First-principles data

bare Ru(0001), (2,4-dimethylpentadienyl)(ethylcyclopentadienyl)ruthenium adsorbed on a full inhibitor layer of acetic acid (bound by AcOH → C2H3O2* + ½ H2; 7.6 per nm²), less one molecule per cell,, 1.57 nm² cell by rev-vdW-DF2//r2SCAN+rVV10 (remark: not checked against measurements) → molecular adsorption energy (negative if bound) -0.46 eV